At the optB88-vdW//rev-vdW-DF2 level, SiH₃Cl* → SiH₃* + Cl* over Si-terminated NbSi₂(10-12) in the presence of 7.8 CH₃O per nm² (simulation cell of 1.53 nm² in the surface plane) (remark: the same calculation in rev-vdW-DF2 missed its lab check on clean surfaces' barriers; the saddle has no imaginary mode on a rigid slab; the surface itself rearranges; the layer rearranges into a higher form than its reference, and a lower one may exist; the barrier may be too low, as DFT didn't follow the whole path) shows a transition-state level on the energy profile, with the gas-phase reactant as zero of 1.67 eV.

At the rev-vdW-DF2 level, the reaction Mo(CH2CHCH2)Cp(CO)2* → MoCp(CO)2* + CH2CHCH2* on Mo(110) precovered with 11.4 O per nm² (simulation cell of 1.75 nm² in the surface plane) (remark: this method missed its lab check on clean surfaces' barriers; the layer has a lower arrangement that the search missed; the layer rearranges into a higher form than its reference, and a lower one may exist) shows a transition-state level on the energy profile, with the gas-phase reactant as zero of -1.26 eV.

At the RPBE//rev-vdW-DF2 level, the reaction SiH3CH3* → CH3* + SiH3* on Ru/Si-terminated CsCl-type RuSi(110) precovered with 13.4 O per nm² (simulation cell of 0.97 nm² in the surface plane) (remark: the layer has a lower arrangement that the search missed; the surface itself rearranges; counts from the reactant's rearranged layer; the top may be too high, as its layer is in a higher form than the reactant's; may include a further rebuilding of the surface) shows a transition-state level on the energy profile, with the gas-phase reactant as zero of 4.83 eV.

According to optB88-vdW//rev-vdW-DF2, the reaction AlH3(N(CH3)3)* → AlH2(N(CH3)3)* + H* on Rh(111) precovered with 1.3 hfac per nm² (1.57 nm² cell, hfac: hexafluoroacetylacetonate) (remark: the same calculation in rev-vdW-DF2 missed its lab check on clean surfaces' barriers) has a transition-state level on the energy profile, with the gas-phase reactant as zero of -4.49 eV.

At the RPBE//rev-vdW-DF2 level, the reaction Ru(CH2CHCHCH2)(PhEt)* → Ru(cyclo[C(CHCH3)CHCHCHCHCH])(CH2CHCHCH2)* + H* on Ru(0001) precovered with 7.5 O per nm² (1.59 nm² cell, PhEt: ethylbenzene) shows a transition-state level on the energy profile, with the gas-phase reactant as zero of 1.20 eV and a coverage-induced shift of the transition-state energy from its clean-surface value, both relative to the gas phase of 1.04 eV.

At the RPBE//rev-vdW-DF2 level, the reaction Ti(CH3CH(CH3)O)4* → Ti(CH3CH(CH3)O)3* + CH3CH(CH3)O* on Si-terminated C54-TiSi2(111) precovered with 2.8 CH3CH(CH3)O per nm² (simulation cell of 1.82 nm² in the surface plane) (remark: the surface itself rearranges; the search may have missed a lower arrangement of the layer) shows a transition-state level on the energy profile, with the gas-phase reactant as zero of 4.03 eV.

At the RPBE//rev-vdW-DF2 level, the reaction Al(C2H5)3* → Al(C2H5)2* + C2H5* on Al-terminated γ-TiAl(110) precovered with 8.8 Cl per nm² (simulation cell of 1.37 nm² in the surface plane) (remark: the surface itself rearranges; counts from the reactant's rearranged layer; the top may be too high, as its layer is in a higher form than the reactant's; the search may have missed a lower arrangement of the layer; may include a further rebuilding of the surface; the layer is metastable; any barrier to entering the layer is left out) shows a transition-state level on the energy profile, with the gas-phase reactant as zero of 1.01 eV.

At the optB88-vdW//rev-vdW-DF2 level, the reaction SiH3Cl* → SiH2Cl* + H* on Si-terminated CoSi2(111) precovered with 6.3 CH2CHCH2 per nm² (1.12 nm² cell) (remark: the same calculation in rev-vdW-DF2 missed its lab check on clean surfaces' barriers; the barrier may be too high, as the path starts above the reactants' lowest state; the surface itself rearranges; the layer rearranges into a higher form than its reference, and a lower one may exist; the search may have missed a lower arrangement of the layer; a lower path may have been missed; DFT didn't follow the whole path) shows a transition-state level on the energy profile, with the gas-phase reactant as zero of 1.69 eV.